{"formula": "KGe2Cl5", "sg": "I4/mcm", "xc": "r²SCAN+rVV10", "distance to the convex hull [meV per atom]": 8, "energy of cohesion [eV atom⁻¹]": 3.27, "crystal density [g/cm3]": 2.95}
{"formula": "Ca2Cu2In", "sg": "C2/c", "xc": "r2SCAN meta-GGA", "ω_p [eV]": 3.76, "rms electron group velocity at E_F [×10⁵ m/s]": 4.48, "electrical resistivity times electron MFP [×10⁻¹⁶ Ω m²]": 17.1, "ω_p,min [eV]": 3.31, "ω_p,max [eV]": 4.42, "product of resistivity and electron mean free path along the most favourable axis [×10⁻¹⁶ Ω m²]": 13.4}
{"formula": "Ca3B2N4", "sg": "Cmce", "xc": "r²SCAN + spin-orbit coupling", "SOC-induced valence-band spin splitting [meV]": 0.00, "α (VB spin splitting) [eV Å]": 0.00, "conduction-band spin splitting [meV]": 0.00, "spin-splitting strength α in the conduction band [eV Å]": 0.00}
{"formula": "CrRu4Al3", "sg": "I4/mmm", "xc": "r2SCAN meta-GGA", "calculated bandgap energy [eV]": 0.00}
{"formula": "Mg2Ru2Sn", "sg": "P4/mbm", "xc": "r2SCAN meta-GGA", "ε′(633 nm)": 10, "ε_2 at 633 nm": 17}
{"formula": "ThTc4Ge2", "sg": "Cmmm", "xc": "r2SCAN meta-GGA", "optical absorption per unit volume of a small spherical particle in water between 400 and 700 nm [μm²/μm³]": 6.4, "optical absorption per unit volume of a small spherical particle in water between 700 and 1350 nm [μm²/μm³]": 2.9}
{"formula": "Hf2CoCuGe2", "sg": "P3m1", "xc": "r2SCAN meta-GGA", "enthalpy of formation [eV atom⁻¹]": -0.58}
{"formula": "Li3AgNp2S6", "sg": "C2/m", "xc": "HSE06 hybrid DFT", "calculated bandgap energy [eV]": 1.35}
{"formula": "NiMn(SeO4)2", "sg": "P-3m1", "xc": "r²SCAN+U", "m_e* [m0]": 0.45}
{"formula": "LaSb5O12", "sg": "R-3m", "case": "121Sb Mössbauer parameters", "xc": "r2SCAN meta-GGA", "mean IS (vs. InSb) [mm/s]": 3.44}
{"formula": "Sc2ZnIn5", "sg": "Amm2", "xc": "r2SCAN meta-GGA", "3d-projected electron count per Sc site in the occupied bands": 2.0, "mean energy of the filled scandium 3d states measured from the Fermi level [eV]": -1.78, "3d-projected electron count per Zn site in the occupied bands": 10, "mean energy of the filled zinc 3d states measured from the Fermi level [eV]": -7.55, "5s-projected electron count per In site in the occupied bands": 1.1, "mean energy of the filled indium 5s states measured from the Fermi level [eV]": -5.78}
{"formula": "Ta6Zn7", "sg": "R-3m", "xc": "r2SCAN meta-GGA", "width of the hyperbolic frequency range [eV]": 0.00, "mean ε2 over 800–2500 nm (interband only, no Drude term)": 45}